Relaxed structures from a DFT study of these cases:
- an O dangling bond (backed by one Al and one H) with F in place of the O near the interface of amorphous Al2O3 on monolayer WSe2
- an O dangling bond (backed by one Al and one H) near the interface of amorphous Al2O3 on monolayer WSe2

They can include metastable forms and reference structures, such as a clean host or a free molecule. Learned potentials proposed many of the starting structures, and made any amorphous part.

A periodic cell (Al64H7O100Se32W16, charge -1), relaxed in r2SCAN+rVV10:
219
Lattice="13.1978 0 0 0 11.4296 0 0 0 19.3007" pbc="T T T"
Se 0.641 0.512 1.536
Se 3.938 0.507 1.528
Se 7.246 0.508 1.537
Se 2.286 3.359 1.543
Se 5.59 3.354 1.539
Se 0.632 6.205 1.545
Se 3.936 6.203 1.513
Se 7.244 6.208 1.519
Se 2.282 9.073 1.52
Se 5.588 9.077 1.511
Se 8.894 9.084 1.521
Se 12.194 9.085 1.531
Se 10.546 0.518 1.553
Se 8.888 3.352 1.561
Se 12.165 3.388 1.59
Se 10.551 6.218 1.558
W 0.64 2.415 3.215
W 3.937 2.408 3.206
W 7.237 2.406 3.218
W 10.535 2.419 3.238
W 2.295 5.265 3.204
W 5.59 5.267 3.194
W 8.883 5.268 3.211
W 12.193 5.275 3.244
W 0.638 8.116 3.197
W 3.941 8.108 3.174
W 7.24 8.118 3.179
W 10.539 8.136 3.197
W 2.293 10.981 3.194
W 5.59 10.979 3.193
W 8.888 10.979 3.206
W 12.2 10.984 3.21
Se 2.302 9.064 4.845
Se 5.578 9.062 4.839
Se 0.655 0.509 4.86
Se 3.943 0.501 4.868
Se 7.235 0.495 4.874
Se 10.537 0.502 4.875
Se 2.296 3.366 4.882
Se 5.582 3.367 4.875
Se 8.876 3.371 4.897
Se 12.195 3.364 4.909
Se 0.656 6.22 4.887
Se 3.945 6.218 4.863
Se 7.232 6.225 4.863
Se 10.53 6.238 4.876
Se 8.879 9.064 4.857
Se 12.192 9.075 4.869
H 1.447 8.275 7.175
H 1.759 11.283 7.167
H 9.552 6.355 7.479
O 12.362 0.731 7.697
H 7.472 8.684 7.699
O 6.987 9.525 7.767
O 9.727 10.42 7.776
O 1.52 10.627 7.837
O 1.425 2.306 7.918
O 9.468 5.531 7.962
O 1.35 7.757 7.988
Al 10.652 0.549 8.11
O 6.897 6.245 8.128
O 4.253 7.664 8.092
O 9.124 1.285 8.27
O 12.033 6.151 8.341
O 12.177 9.116 8.333
O 6.646 0.611 8.352
O 4.3 2.069 8.426
O 11.687 3.382 8.38
O 7.069 3.506 8.37
Al 8.056 11.035 8.402
Al 12.995 2.309 8.476
O 4.396 4.902 8.498
Al 5.351 9.087 8.49
O 4.257 10.453 8.636
Al 13.032 10.709 8.625
Al 5.366 3.454 8.726
Al 12.885 7.526 8.738
Al 7.949 5.075 8.847
Al 10.935 4.881 8.881
Al 5.392 6.451 8.879
Al 5.087 0.566 9.039
Al 2.767 7.456 9.025
Al 10.604 9.578 9.043
Al 2.626 2.143 9.104
Al 8.245 2.448 9.186
Al 2.481 10.407 9.41
O 9.317 3.816 9.591
O 11.391 11.148 9.665
O 2.31 5.987 9.847
O 5.985 8.162 9.805
O 9.83 8.348 9.909
O 2.739 0.61 10.045
O 0.747 10.211 10.063
O 8.382 10.61 10.133
O 13.177 1.858 10.245
Al 3.628 4.75 10.199
O 2.909 8.786 10.217
O 2.45 3.335 10.424
O 5.185 3.594 10.521
O 0.084 7.544 10.499
O 4.925 6.101 10.639
O 7.737 1.815 10.722
O 7.586 5.148 10.667
O 10.658 5.643 10.677
O 5.144 0.738 10.785
Al 1.023 6.108 11.122
Al 8.538 9.087 11.134
Al 11.997 0.847 11.194
O 0.071 4.595 11.272
Al 9.227 4.561 11.294
Al 10.711 7.392 11.329
Al 13.177 9.355 11.437
Al 8.592 0.386 11.527
Al 0.916 2.931 11.53
Al 5.747 7.759 11.479
Al 6.014 4.848 11.609
Al 3.544 0.717 11.698
O 10.287 1.02 11.688
Al 6.203 1.821 11.731
O 11.472 8.984 11.828
O 9.072 7.579 11.968
Al 2.991 8.756 12.014
O 6.894 9.038 12.019
O 10.491 3.597 12.166
Al 11.741 4.858 12.194
O 12.681 10.975 12.28
O 3.605 10.452 12.409
O 2.043 6.339 12.482
O 9.088 10.2 12.507
O 1.913 1.119 12.574
O 6.599 3.397 12.642
O 6.435 6.472 12.643
O 4.394 7.914 12.639
O 1.315 8.958 12.569
O 7.127 0.49 12.711
O 12.603 1.976 12.678
O 11.608 6.594 12.737
O 4.356 1.978 12.821
O 4.514 4.895 13.029
O 1.823 3.578 13.077
O 8.746 5.236 13.071
Al 8.09 6.867 13.146
Al 10.597 2.035 13.245
Al 10.797 10.135 13.187
Al 0.368 0.632 13.521
O 8.775 2.332 13.624
Al 7.319 9.809 13.591
Al 2.658 5.227 13.713
O 12.285 4.436 13.837
Al 5.004 6.597 13.809
Al 2.786 2.076 13.92
Al 5.268 3.33 13.936
Al 8.109 3.921 14.034
Al 3.954 10.47 14.141
O 10.774 0.214 14.17
Al 7.715 1.126 14.346
Al 1.186 9.055 14.31
Al 0.528 3.663 14.416
Al 11.748 7.205 14.367
O 7.911 8.139 14.356
O 10.909 8.82 14.493
O 5.581 10.049 14.627
O 0.534 10.645 14.712
O 3.571 6.325 14.836
O 7.951 10.868 14.843
O 3.391 0.563 14.872
O 6.2 1.929 14.94
O 1.016 1.98 14.89
O 6.566 4.443 14.851
O 2.888 9.194 14.863
O 11.002 2.473 14.981
O 3.716 3.317 14.963
O 0.171 7.763 14.976
O 1.453 5.031 15.053
Al 11.276 4.183 15.29
O 5.817 7.136 15.443
O 9.237 4.254 15.569
O 11.069 6.016 15.565
Al 10.659 0.905 15.925
O 8.653 1.417 16.073
Al 7.528 7.775 16.071
O 12.848 3.74 16.234
Al 10.533 9.134 16.248
Al 4.4 6.562 16.349
Al 5.777 10.242 16.407
O 12.341 0.627 16.526
Al 0.267 10.701 16.54
Al 3.291 0.633 16.643
Al 6.621 4.798 16.558
Al 9.537 5.981 16.584
O 9.444 7.792 16.639
Al 8.209 11.041 16.569
Al 6.168 1.882 16.706
Al 3.683 3.609 16.718
Al 0.931 4.948 16.735
Al 3.041 9.067 16.682
O 9.906 10.698 16.723
Al 0.345 1.954 16.753
O 7.722 6.12 16.811
Al 0.172 7.933 16.808
O 12.153 9.21 16.946
O 7.175 9.311 16.875
Al 9.026 3.028 16.95
O 4.882 4.938 17.002
O 1.356 9.267 17.021
O 4.096 10.478 16.981
O 6.58 0.243 17.14
O 1.605 0.557 17.062
O 4.396 1.997 17.169
O 7.193 3.256 17.306
O 2.136 3.856 17.396
O 3.751 7.712 17.398
O 0.42 6.403 17.487
O 10.359 2.039 17.599
O 9.8 4.675 17.828
H 11.166 2.314 18.069
O 13.147 2.306 18.439
H 10.18 4.745 18.708
H 0.563 2.949 18.805

A periodic cell (Al64H7O100Se32W16, charge -1), relaxed in r2SCAN+rVV10:
219
Lattice="13.1978 0 0 0 11.4296 0 0 0 19.3007" pbc="T T T"
Se 0.296 1.267 1.434
Se 3.611 1.259 1.425
Se 6.922 1.263 1.44
Se 1.951 4.106 1.442
Se 5.266 4.108 1.438
Se 0.29 6.964 1.44
Se 3.61 6.951 1.413
Se 6.916 6.958 1.435
Se 1.953 9.824 1.411
Se 5.27 9.826 1.411
Se 8.566 9.831 1.441
Se 11.843 9.83 1.437
Se 10.207 1.255 1.464
Se 8.565 4.118 1.462
Se 11.856 4.111 1.471
Se 10.201 6.977 1.466
W 1.961 0.306 3.082
W 5.261 0.3 3.091
W 8.557 0.301 3.12
W 11.861 0.298 3.115
W 0.31 3.163 3.124
W 3.611 3.159 3.106
W 6.91 3.161 3.117
W 10.21 3.158 3.132
W 1.962 6.018 3.094
W 5.256 6.015 3.102
W 8.554 6.019 3.129
W 11.85 6.015 3.128
W 0.303 8.877 3.09
W 3.617 8.864 3.067
W 6.904 8.871 3.093
W 10.207 8.88 3.125
Se 1.974 9.817 4.723
Se 3.608 1.247 4.762
Se 10.214 1.243 4.795
Se 0.324 1.25 4.765
Se 6.896 1.252 4.78
Se 1.966 4.118 4.78
Se 5.255 4.112 4.779
Se 8.55 4.108 4.797
Se 11.86 4.112 4.805
Se 0.317 6.977 4.765
Se 3.605 6.975 4.756
Se 6.893 6.977 4.778
Se 10.203 6.977 4.799
Se 5.25 9.821 4.752
Se 8.538 9.822 4.771
Se 11.868 9.827 4.78
H 1.529 7.61 7.082
H 1.829 10.994 7.162
H 9.631 6.093 7.465
O 12.405 0.452 7.697
H 7.502 8.319 7.787
O 7.038 9.176 7.818
O 9.789 10.139 7.801
O 1.487 2.055 7.91
O 1.571 10.387 7.865
O 9.543 5.282 7.972
O 1.432 7.475 8.034
Al 10.702 0.269 8.13
O 6.972 6.022 8.2
O 4.321 7.372 8.173
O 6.685 0.276 8.288
O 9.178 1.012 8.268
O 4.377 1.804 8.412
O 11.747 3.115 8.37
O 7.158 3.268 8.371
O 12.107 5.883 8.4
O 12.226 8.838 8.373
Al 8.104 10.727 8.402
Al 13.054 2.037 8.456
O 4.491 4.625 8.555
Al 5.408 8.799 8.565
Al 13.088 10.436 8.627
Al 5.457 3.176 8.739
O 4.301 10.161 8.654
Al 12.965 7.26 8.77
Al 10.998 4.61 8.894
Al 8.031 4.842 8.881
Al 5.142 0.279 9.006
Al 5.467 6.181 8.97
Al 2.698 1.869 9.082
Al 2.831 7.185 9.101
Al 10.652 9.297 9.089
Al 8.352 2.219 9.166
Al 2.535 10.134 9.426
O 9.405 3.578 9.611
O 11.434 10.893 9.685
O 2.4 5.7 9.911
O 6.016 7.892 9.913
O 9.829 8.071 9.932
O 2.786 0.346 10.041
O 0.803 9.955 10.071
O 8.427 10.348 10.146
O 0.034 1.595 10.233
Al 3.71 4.462 10.23
O 2.966 8.524 10.28
O 2.535 3.05 10.416
O 0.224 7.293 10.514
O 5.306 3.272 10.55
O 5.187 0.485 10.745
O 7.79 1.587 10.673
O 7.671 4.895 10.72
O 10.709 5.379 10.717
O 4.999 5.784 10.72
Al 12.034 0.599 11.179
Al 1.104 5.841 11.176
Al 8.592 8.845 11.19
O 0.14 4.325 11.309
Al 9.289 4.304 11.338
Al 10.755 7.128 11.339
Al 0.067 9.068 11.428
Al 8.625 0.154 11.496
Al 1 2.655 11.499
Al 6.194 1.679 11.613
Al 5.827 7.519 11.598
Al 3.607 0.451 11.689
O 10.325 0.797 11.702
Al 6.106 4.596 11.685
O 11.539 8.729 11.738
O 9.158 7.356 12.059
Al 3.074 8.493 12.087
O 6.971 8.815 12.1
O 10.534 3.337 12.219
Al 11.802 4.6 12.227
O 12.703 10.708 12.281
O 3.696 10.207 12.438
O 2.116 6.098 12.539
O 9.169 9.989 12.528
O 7.134 0.296 12.613
O 1.962 0.856 12.567
O 6.643 3.116 12.649
O 1.384 8.746 12.61
O 12.664 1.73 12.665
O 6.529 6.227 12.725
O 11.763 6.357 12.696
O 4.478 7.66 12.746
O 4.398 1.726 12.81
O 1.915 3.319 13.041
O 4.62 4.658 13.142
Al 10.924 9.911 13.11
O 8.887 5.015 13.168
Al 8.177 6.633 13.241
Al 10.691 1.786 13.282
Al 0.418 0.373 13.496
Al 7.407 9.566 13.688
O 8.856 2.086 13.826
Al 2.763 5.004 13.779
Al 2.884 1.848 13.892
O 12.311 4.173 13.89
Al 5.376 3.119 13.994
Al 5.124 6.343 13.99
O 10.931 11.409 14.132
Al 7.58 0.938 14.177
Al 8.391 3.737 14.247
Al 4.045 10.271 14.171
Al 0.595 3.409 14.297
Al 11.887 6.966 14.323
O 7.934 7.93 14.43
O 11.067 8.597 14.409
Al 1.264 8.867 14.354
O 5.672 9.844 14.686
O 1.032 1.74 14.84
O 0.549 10.44 14.757
O 8.018 10.802 14.841
O 3.423 0.356 14.892
O 6.788 4.176 14.854
O 3.624 6.131 14.908
O 2.965 9.015 14.879
O 6.2 1.7 14.986
O 11.148 2.216 15.03
O 3.739 3.096 15.004
O 1.468 4.72 15.036
O 0.287 7.532 14.984
Al 11.385 3.943 15.431
O 11.169 5.834 15.491
O 5.995 6.609 15.628
Al 10.766 0.597 15.833
O 9.468 4.026 15.808
Al 10.663 8.909 16.145
Al 7.634 7.533 16.179
O 12.918 3.495 16.43
O 9.075 1.149 16.468
Al 6.705 4.782 16.494
Al 5.86 10.071 16.48
Al 0.479 1.739 16.583
Al 4.125 6.079 16.616
O 9.528 7.677 16.57
O 10.034 10.43 16.607
Al 0.299 10.461 16.602
Al 8.334 10.876 16.589
Al 3.313 0.441 16.668
O 12.378 0.49 16.702
Al 9.804 5.924 16.723
Al 3.162 8.862 16.692
Al 6.142 1.743 16.767
Al 3.645 3.468 16.791
Al 1.066 4.805 16.759
Al 0.238 7.708 16.806
O 12.252 9.024 16.92
O 7.276 9.138 16.889
O 5.073 4.567 17.04
O 7.994 5.883 16.964
O 1.454 8.996 17.029
O 4.163 10.321 17.004
O 6.686 0.103 17.129
O 1.604 0.259 17.084
Al 8.981 2.773 17.076
O 4.389 1.804 17.224
O 7.231 3.072 17.258
O 2.767 4.998 17.251
O 1.888 2.737 17.379
O 4.022 7.604 17.391
O 0.231 6.153 17.475
O 10.71 5.462 18.142
H 11.659 5.667 18.054
H 1.95 2.611 18.338
O 10.152 2.909 18.307
H 10.479 3.827 18.425

A periodic cell (Al64H7O100Se32W16, net moment 1 μB), relaxed in r2SCAN+rVV10:
219
Lattice="13.1978 0 0 0 11.4296 0 0 0 19.3007" pbc="T T T"
Se 0.487 0.816 1.538
Se 3.791 0.83 1.529
Se 7.101 0.841 1.547
Se 5.44 3.676 1.546
Se 0.475 6.521 1.538
Se 3.793 6.518 1.506
Se 7.097 6.528 1.536
Se 2.132 9.393 1.524
Se 5.439 9.402 1.508
Se 8.747 9.402 1.532
Se 12.035 9.409 1.533
Se 10.393 0.843 1.552
Se 2.138 3.676 1.564
Se 8.736 3.695 1.568
Se 12.036 3.685 1.55
Se 10.376 6.556 1.57
W 0.483 2.712 3.215
W 3.792 2.722 3.22
W 7.087 2.744 3.229
W 10.396 2.749 3.228
W 2.154 5.597 3.202
W 5.435 5.587 3.205
W 8.735 5.586 3.235
W 12.021 5.587 3.225
W 0.478 8.43 3.193
W 3.797 8.42 3.17
W 7.077 8.448 3.185
W 10.402 8.463 3.219
W 2.149 11.309 3.199
W 5.44 11.299 3.198
W 8.742 11.296 3.213
W 12.042 11.306 3.219
Se 2.154 9.371 4.832
Se 5.423 9.388 4.849
Se 0.507 0.818 4.874
Se 3.796 0.817 4.882
Se 7.085 0.821 4.877
Se 10.389 0.827 4.882
Se 2.138 3.687 4.88
Se 5.432 3.69 4.892
Se 8.736 3.685 4.91
Se 12.046 3.686 4.902
Se 0.49 6.531 4.87
Se 3.791 6.54 4.871
Se 7.077 6.556 4.875
Se 10.386 6.56 4.892
Se 8.721 9.386 4.861
Se 12.052 9.403 4.883
H 1.489 8.198 7.183
H 1.761 11.239 7.198
H 9.595 6.274 7.469
O 12.376 0.611 7.689
H 7.481 8.495 7.751
O 7.007 9.346 7.778
O 9.752 10.285 7.762
O 1.529 10.541 7.827
O 1.451 2.192 7.912
O 9.504 5.443 7.94
O 1.39 7.665 7.984
Al 10.666 0.417 8.087
O 6.917 6.137 8.136
O 4.274 7.518 8.11
O 9.136 1.151 8.228
O 6.647 0.438 8.3
O 11.721 3.27 8.349
O 7.113 3.398 8.324
O 12.076 6.039 8.324
O 12.196 8.995 8.334
O 4.328 1.942 8.408
Al 8.07 10.884 8.377
Al 13.019 2.188 8.47
O 4.437 4.744 8.532
Al 5.365 8.947 8.501
O 4.26 10.309 8.618
Al 13.045 10.594 8.619
Al 5.418 3.304 8.718
Al 12.926 7.413 8.725
Al 10.973 4.77 8.846
Al 7.988 4.972 8.823
Al 5.413 6.315 8.898
Al 5.094 0.42 9
Al 2.784 7.34 9.043
Al 10.619 9.446 9.045
Al 2.655 2.021 9.093
Al 8.305 2.352 9.126
Al 2.494 10.285 9.401
O 9.363 3.713 9.546
O 11.397 11.032 9.656
O 2.336 5.857 9.848
O 5.983 8.023 9.832
O 9.814 8.207 9.883
O 2.746 0.488 10.033
O 0.767 10.091 10.048
O 8.402 10.481 10.111
O -0.001 1.731 10.235
Al 3.64 4.623 10.201
O 2.934 8.67 10.229
O 2.508 3.198 10.437
O 5.317 3.39 10.537
O 0.149 7.423 10.479
O 5.141 0.622 10.742
O 7.767 1.732 10.65
O 7.637 5.027 10.663
O 10.691 5.512 10.653
O 4.952 5.928 10.653
Al 1.046 5.976 11.13
Al 8.573 8.962 11.132
Al 11.997 0.727 11.174
Al 9.279 4.444 11.252
O 0.107 4.45 11.277
Al 10.743 7.253 11.294
Al 0.019 9.214 11.407
Al 8.596 0.279 11.465
Al 0.948 2.783 11.545
Al 5.792 7.662 11.512
Al 6.183 1.802 11.574
Al 6.059 4.749 11.599
Al 3.558 0.608 11.683
O 10.281 0.922 11.674
O 11.496 8.857 11.725
O 9.124 7.454 11.983
Al 3.024 8.644 12.026
O 6.94 8.929 12.033
O 10.49 3.469 12.161
Al 11.778 4.711 12.203
O 12.674 10.835 12.266
O 3.634 10.35 12.408
O 2.077 6.22 12.485
O 9.119 10.092 12.494
O 7.106 0.435 12.582
O 1.904 1.026 12.552
O 6.651 3.288 12.647
O 6.491 6.357 12.645
O 1.343 8.86 12.569
O 12.594 1.846 12.657
O 11.713 6.468 12.669
O 4.43 7.792 12.653
O 4.354 1.893 12.802
O 4.568 4.772 13.031
O 1.834 3.47 13.1
O 8.798 5.101 13.116
Al 10.872 10.009 13.096
Al 10.64 1.925 13.247
Al 8.152 6.74 13.173
Al 0.355 0.52 13.518
Al 7.4 9.645 13.622
Al 2.665 5.124 13.741
O 8.79 2.202 13.769
Al 5.057 6.465 13.822
Al 2.778 1.974 13.916
Al 5.249 3.217 13.919
Al 8.009 3.765 13.894
O 12.27 4.274 13.852
O 10.861 0.082 14.09
Al 3.998 10.375 14.136
Al 7.582 0.998 14.174
Al 11.845 7.072 14.302
Al 1.215 8.98 14.31
Al 0.53 3.556 14.449
O 7.955 8.03 14.364
O 11.011 8.695 14.394
O 5.628 9.945 14.625
O 0.519 10.552 14.726
O 7.977 10.851 14.802
O 3.401 0.466 14.856
O 6.194 1.814 14.927
O 0.999 1.861 14.894
O 6.621 4.326 14.855
O 3.626 6.199 14.853
O 2.92 9.108 14.852
O 11.045 2.322 15.008
O 3.724 3.22 14.967
O 0.248 7.65 14.956
O 1.447 4.94 15.068
Al 11.272 4.062 15.36
O 11.141 5.949 15.479
O 5.91 6.97 15.461
Al 10.694 0.671 15.781
O 9.459 4.173 15.937
Al 7.633 7.643 16.108
Al 10.611 8.969 16.141
O 12.878 3.624 16.266
O 8.964 1.218 16.358
Al 4.466 6.449 16.365
Al 5.815 10.138 16.407
Al 3.268 0.526 16.627
O 12.281 0.532 16.641
Al 6.707 4.715 16.558
O 9.475 7.716 16.558
O 9.97 10.498 16.585
Al 0.257 10.59 16.561
Al 8.279 10.921 16.553
Al 6.117 1.767 16.699
Al 3.736 3.55 16.722
Al 9.729 5.935 16.701
Al 3.078 8.971 16.671
Al 0.289 1.853 16.805
Al 0.947 4.86 16.766
Al 0.212 7.822 16.779
O 7.235 9.22 16.843
O 7.843 5.99 16.907
O 12.199 9.1 16.902
O 1.582 0.43 17.047
Al 8.972 2.825 17.028
O 4.969 4.836 17.005
O 1.392 9.153 17.016
O 4.125 10.394 16.965
O 6.632 0.153 17.089
O 4.37 1.893 17.163
O 7.168 3.109 17.258
O 3.826 7.635 17.381
O 2.269 3.962 17.457
O 0.346 6.296 17.502
O 10.617 5.462 18.145
H 11.545 5.738 18.133
O 10.055 2.798 18.35
O 0.321 2.374 18.488
H 10.466 3.674 18.476
H 1.139 2.865 18.635

A periodic cell (Al64H7O100Se32W16, net moment 1 μB), relaxed in r2SCAN+rVV10:
219
Lattice="13.1978 0 0 0 11.4296 0 0 0 19.3007" pbc="T T T"
Se 0.184 1.33 1.43
Se 3.496 1.322 1.421
Se 6.808 1.324 1.434
Se 1.838 4.171 1.438
Se 5.151 4.17 1.432
Se 8.454 4.177 1.449
Se 0.177 7.023 1.426
Se 3.493 7.013 1.402
Se 6.803 7.021 1.424
Se 1.84 9.888 1.406
Se 5.156 9.891 1.405
Se 8.452 9.894 1.433
Se 11.73 9.892 1.422
Se 10.094 1.318 1.455
Se 11.748 4.169 1.467
Se 10.088 7.037 1.451
W 1.848 0.37 3.081
W 5.148 0.365 3.089
W 8.446 0.363 3.117
W 11.746 0.355 3.109
W 0.2 3.226 3.125
W 3.497 3.221 3.104
W 6.798 3.223 3.111
W 10.097 3.222 3.126
W 1.844 6.082 3.091
W 5.143 6.081 3.094
W 8.442 6.078 3.12
W 11.739 6.076 3.119
W 0.185 8.933 3.081
W 3.506 8.922 3.062
W 6.791 8.933 3.087
W 10.097 8.945 3.115
Se 1.857 9.876 4.715
Se 0.207 1.312 4.766
Se 3.495 1.309 4.764
Se 6.785 1.316 4.779
Se 10.103 1.307 4.791
Se 1.855 4.184 4.783
Se 5.143 4.178 4.775
Se 8.437 4.172 4.794
Se 11.746 4.176 4.805
Se 0.197 7.036 4.766
Se 3.491 7.036 4.755
Se 6.782 7.038 4.774
Se 10.091 7.039 4.79
Se 5.138 9.884 4.75
Se 8.429 9.884 4.769
Se 11.755 9.885 4.777
H 1.846 11.018 7.235
H 1.54 8.139 7.311
H 9.67 6.099 7.509
O 12.432 0.42 7.696
H 7.529 8.268 7.823
O 7.072 9.131 7.818
O 9.822 10.111 7.796
O 1.522 1.978 7.89
O 1.599 10.324 7.861
O 9.581 5.26 7.967
O 1.466 7.48 8.013
Al 10.731 0.24 8.15
O 7.008 5.997 8.189
O 4.36 7.349 8.163
O 6.709 0.228 8.258
O 9.208 0.987 8.263
O 11.792 3.098 8.348
O 4.414 1.775 8.4
O 7.196 3.242 8.364
O 12.146 5.861 8.387
O 12.264 8.817 8.366
Al 8.134 10.693 8.402
Al 13.088 2.007 8.451
O 4.528 4.597 8.541
Al 5.441 8.772 8.575
Al 5.494 3.148 8.741
O 4.326 10.13 8.656
Al 13.111 10.417 8.652
Al 13.002 7.237 8.771
Al 11.038 4.588 8.894
Al 8.066 4.819 8.879
Al 5.176 0.247 8.998
Al 5.504 6.156 8.969
Al 2.735 1.838 9.074
Al 2.865 7.162 9.083
Al 10.684 9.265 9.084
Al 8.393 2.199 9.169
Al 2.569 10.1 9.452
O 9.447 3.555 9.609
O 11.466 10.863 9.689
O 2.409 5.675 9.872
O 6.05 7.856 9.914
O 9.862 8.04 9.925
O 2.814 0.32 10.036
O 0.835 9.928 10.085
O 8.465 10.322 10.142
O 0.062 1.569 10.225
Al 3.732 4.442 10.209
O 2.998 8.485 10.283
O 2.558 3.03 10.393
O 5.335 3.244 10.545
O 0.234 7.265 10.52
O 5.219 0.452 10.737
O 7.814 1.558 10.663
O 7.702 4.868 10.714
O 10.747 5.356 10.714
O 5.014 5.753 10.712
Al 12.065 0.583 11.189
Al 1.135 5.82 11.163
Al 8.629 8.822 11.192
O 0.175 4.303 11.31
Al 9.322 4.285 11.34
Al 10.792 7.105 11.341
Al 0.091 9.043 11.44
Al 8.654 0.132 11.493
Al 1.036 2.629 11.493
Al 6.214 1.656 11.608
Al 5.863 7.508 11.605
Al 3.64 0.415 11.686
O 10.354 0.779 11.701
Al 6.132 4.573 11.681
O 11.561 8.713 11.739
O 9.193 7.334 12.057
Al 3.091 8.43 12.094
O 7.007 8.8 12.096
O 10.566 3.317 12.222
Al 11.835 4.58 12.227
O 12.732 10.689 12.286
O 3.713 10.169 12.428
O 2.176 6.093 12.508
O 9.198 9.971 12.531
O 7.165 0.274 12.608
O 1.994 0.841 12.557
O 6.672 3.092 12.644
O 1.405 8.715 12.617
O 12.701 1.713 12.66
O 6.564 6.206 12.718
O 11.795 6.335 12.701
O 4.435 1.695 12.798
O 4.518 7.639 12.755
O 1.959 3.305 13.028
O 4.656 4.639 13.144
Al 10.953 9.893 13.113
O 8.923 4.997 13.171
Al 8.209 6.615 13.24
Al 10.718 1.767 13.287
Al 0.453 0.354 13.495
Al 7.446 9.556 13.684
O 8.888 2.069 13.839
Al 2.801 4.992 13.765
Al 2.925 1.826 13.882
O 12.348 4.154 13.889
Al 5.415 3.103 13.994
Al 5.162 6.322 13.991
O 10.961 11.394 14.134
Al 7.603 0.924 14.168
Al 4.076 10.241 14.158
Al 0.636 3.391 14.277
Al 8.433 3.723 14.256
Al 11.92 6.948 14.327
O 7.963 7.914 14.428
O 11.104 8.58 14.412
Al 1.293 8.85 14.359
O 5.707 9.829 14.677
O 1.065 1.725 14.832
O 0.582 10.424 14.76
O 8.049 10.796 14.846
O 3.454 0.329 14.881
O 6.826 4.158 14.853
O 3.656 6.113 14.905
O 2.996 8.99 14.88
O 6.228 1.682 14.984
O 11.185 2.2 15.034
O 3.775 3.07 14.998
O 1.5 4.707 15.024
O 0.32 7.512 14.992
Al 11.427 3.926 15.428
O 11.21 5.815 15.502
O 6.03 6.583 15.632
Al 10.802 0.582 15.837
O 9.51 4.013 15.822
Al 10.697 8.893 16.145
Al 7.669 7.521 16.178
O 12.952 3.482 16.443
O 9.128 1.14 16.504
Al 6.728 4.78 16.487
Al 5.899 10.063 16.466
Al 0.515 1.724 16.573
Al 4.146 6.057 16.616
O 9.559 7.662 16.567
Al 0.334 10.444 16.603
O 10.068 10.414 16.607
Al 8.372 10.87 16.591
Al 3.346 0.417 16.654
O 12.413 0.476 16.709
Al 1.09 4.796 16.748
Al 9.836 5.91 16.723
Al 3.197 8.839 16.691
Al 6.171 1.729 16.763
Al 3.672 3.444 16.781
Al 0.271 7.694 16.81
O 12.285 9.009 16.929
O 7.306 9.124 16.891
O 5.097 4.548 17.04
O 8.025 5.869 16.972
O 1.489 8.978 17.036
O 4.201 10.299 17.001
O 6.722 0.093 17.133
O 1.64 0.238 17.086
Al 9.003 2.768 17.09
O 4.419 1.78 17.226
O 2.789 4.972 17.248
O 7.253 3.06 17.26
O 1.929 2.702 17.372
O 4.042 7.575 17.404
O 0.265 6.14 17.489
H 11.694 5.671 18.053
O 10.741 5.489 18.164
H 2.014 2.52 18.318
O 10.115 2.961 18.373
H 10.458 3.88 18.442
